Computed values

At the r²SCAN+U+rVV10 level, the (110) surface of Cs3CoBr5 (space group I4/mcm) (ending in Cs2Br2 over Cs, from the bulk band edges) shows an ionization potential of 6.11 eV.